First-principles data

Compound, System, Method, Remark, Result
extra O atom at an interstitial site near the amorphous HfO2/amorphous SiO2 interface, "in a-HfO2 1.0 Å from interface 2, nearest neighbours 2 Hf + 1 O when q = +2, 2 Hf + 1 Si when q = -2", DFT (r2SCAN), one site in one model; a metastable level in HSE06; the defect moves or rebonds away from this site; the same calculation in HSE06 missed its lab check, "ε(0/-1) − E_VBM, a-HfO2 1.60 eV"
Zn on Hf's site near the interface of amorphous HfO2 on amorphous InGa3Zn2O8, "2.5 Å into the amorphous HfO2 from interface 2, at a site bonded to 6 O", hybrid DFT (HSE06), one site in one model; includes a wider rearrangement of the stack; involves a charge at which the stack's own anions bond to each other; not converged with the cell's size; this method missed its lab check, "ε(0/-2) − E_VBM, a-HfO2 1.68 eV; trap level (0/-2) below E_C of a-HfO2 3.88 eV"
V_O near the a-HfO2/a-Al2O3 interface, "d = 0.1 Å from interface 1 into a-Al2O3, first shell 1 Al / 2 Hf", TASK, one site in one model; a metastable level in HSE06; the same calculation in HSE06 missed its lab check, "ε(0/-1) − E_VBM, a-HfO2 4.48 eV"